Calculated properties

Q: What does r2SCAN + spin-orbit coupling give for TaPtS<sub>5</sub> in Cmcm (remark: The undoped crystal's own electrons and holes change the coefficient by 10 μV/K or more up to 10²⁰ per cm³ at 300 K, up to 10²¹ at 600 K and up to 10²¹ at 900 K, and the second set's often at heavier doping and lower temperature too. Those values hang on the overlap, and on giving electrons and holes the same relaxation time. r2SCAN can close a real gap. HSE06 gives these bands no gap)?
A: The undoped conductivity over relaxation time (c, 300 K) is 87 ×10¹⁸ per Ω m s, the undoped conductivity over relaxation time (c, 600 K) is 91 ×10¹⁸ per Ω m s and the undoped conductivity over relaxation time (c, 900 K) is 95 ×10¹⁸ per Ω m s.

Q: What does r2SCAN + spin-orbit coupling give for Ba<sub>2</sub>Pd(PO<sub>4</sub>)<sub>2</sub> in C2/m (remark: The holes are so heavy that they may hop rather than move in bands, which the calculation assumes)?
A: The undoped conductivity over relaxation time (best conducting, 900 K) is 0.00041 ×10¹⁸ per Ω m s, the undoped conductivity over relaxation time (second, 900 K) is 3.1e-06 ×10¹⁸ per Ω m s and the undoped conductivity over relaxation time (third, 900 K) is 1.4e-06 ×10¹⁸ per Ω m s.

Task: estimate the DFT (r2SCAN) result for SrGa<sub>2</sub>P<sub>2</sub> in P6<sub>3</sub>/mmc.
Answer: rms displacement at 298 K (Sr, c) 0.097 Å, rms displacement at 298 K (Sr, perpendicular to c) 0.085 Å, rms displacement at 298 K (Ga, c) 0.084 Å, rms displacement at 298 K (Ga, perpendicular to c) 0.090 Å, rms displacement at 298 K (P, c) 0.086 Å and rms displacement at 298 K (P, perpendicular to c) 0.080 Å

Task: estimate the r2SCAN+rVV10 result for MgPSeS<sub>2</sub> in C2/m (at 600 K).
Answer: lattice thermal conductivity 2.9 W/(m K), isotopically pure lattice thermal conductivity 2.9 W/(m K), lattice thermal conductivity in 100 nm grains 2.1 W/(m K), lattice thermal diffusivity 1.6 mm²/s, isochoric heat capacity 1.80 MJ/(m³ K) and heat capacity weighted anharmonic linewidth percent of frequency 3.3

Q: What does r2SCAN+rVV10 give for BaGa2As2 in P21/c (at 600 K)?
A: The lattice thermal conductivity is 1.2 W/(m K), the isotopically pure lattice thermal conductivity is 1.3 W/(m K), the lattice thermal conductivity in 100 nm grains is 1.0 W/(m K), the lattice thermal diffusivity is 0.78 mm²/s, the isochoric heat capacity is 1.61 MJ/(m³ K) and the heat capacity weighted anharmonic linewidth percent of frequency is 3.1.

Q: What does DFT (r2SCAN) give for RuBi<sub>4</sub>I<sub>2</sub> in I4/m?
A: The band edge's slope at 300 K (valence edge at a fixed lattice) is 0.57 meV/K, the band edge's zero point shift (valence edge at a fixed lattice) is 70 meV and the band edge's shift at 300 K (valence edge at a fixed lattice) is 210 meV.

Task: estimate the r2SCAN + spin-orbit coupling result for conduction electrons in ordered Zr<sub>0.5</sub>Ti<sub>0.5</sub>O<sub>2</sub> in P2/c.
Answer: highest power factor over relaxation time (300 K) 15 ×10¹⁰ W/(m K² s), highest power factor over relaxation time (600 K) 30 ×10¹⁰ W/(m K² s) and highest power factor over relaxation time (900 K) 33 ×10¹⁰ W/(m K² s)

Q: What does DFT (r2SCAN) give for Al<sub>2</sub>CO in R-3m (at 600 K)?
A: The cubic forces at classical thermal displacements percent of harmonic is 17, the four phonon percent of heat carrying phonons scattering is 13 and the tunnelling percent of conductivity is 11.

Task: estimate the DFT (r2SCAN) result for Zr<sub>2</sub>Pd<sub>2</sub>InSb in I-42d (at 600 K).
Answer: cubic forces at classical thermal displacements percent of harmonic 20, four phonon percent of heat carrying phonons scattering 9 and tunnelling percent of conductivity 6

Q: What does r2SCAN + spin-orbit coupling give for holes in C<sub>12</sub>H<sub>12</sub>Br<sub>2</sub>CdN<sub>2</sub>O<sub>2</sub> in P-1 (remark: The holes are so heavy that they may hop rather than move in bands, which the calculation assumes)?
A: The Seebeck coefficient at 900 K (doping 1e+18 per cm³) is 785 μV/K, the Seebeck coefficient at 900 K (doping 1e+19 per cm³) is 586 μV/K, the Seebeck coefficient at 900 K (doping 1e+20 per cm³) is 388 μV/K and the Seebeck coefficient at 900 K (doping 1e+21 per cm³) is 186 μV/K.

Task: estimate the r2SCAN + spin-orbit coupling result for holes in Bi<sub>2</sub>Sb<sub>2</sub>S<sub>3</sub> in R-3m (remark: The undoped crystal's own electrons and holes change the coefficient by 10 μV/K or more up to 10¹⁸ per cm³ at 300 K, up to 10²⁰ at 600 K and up to 10²⁰ at 900 K, and the second set's often at heavier doping and lower temperature too. Those values, of which some even have their sign reversed, hang on the gap, and on giving electrons and holes the same relaxation time. r2SCAN usually makes a gap too narrow. HSE06 gives these bands a gap of 0.20 eV).
Answer: highest power factor over relaxation time (300 K) 13 ×10¹⁰ W/(m K² s), highest power factor over relaxation time (600 K) 28 ×10¹⁰ W/(m K² s) and highest power factor over relaxation time (900 K) 28 ×10¹⁰ W/(m K² s)

Q: What does r2SCAN+U and HSE06 give for NiNbO<sub>4</sub> in I4<sub>1</sub>md?
A: The electronic permittivity is 7.16, the ionic permittivity is 59.0, the refractive index is 2.68, the birefringence is 0.583, the reflectance below the gap is 0.208 and the electronic polarisability is 10.3 Å³ per formula unit.